crystal & case & functional & remark & result \\
\hline
5-atom gold nucleus on the clean TiN(100) surface & lowest-energy isomer identified, without surface reaction & r2SCAN+rVV10 & this method missed its lab check; a larger cell may hold a lower, longer shape & ΔE per atom relative to bulk metal 0.71 eV; cluster binding energy per atom with respect to atoms in vacuum (> 0 if bound) 3.11 eV; energy to split into supported clusters of 3 and 2 atoms 0.96 eV \\
W3 supported on Si(100)-2×1 saturated with NH2 and H (one of each per dimer, all NH2 on the same side of the row) & lowest energy found, reactions with the surface allowed & DFT (PBEsol) & the same calculation in r2SCAN+rVV10 missed its lab check; an atom lies within the surface; it reacts with the surface, and a lower structure may well be missing & ΔE per atom relative to bulk metal 2.25 eV; cluster binding energy per atom with respect to atoms in vacuum (> 0 if bound) 6.89 eV \\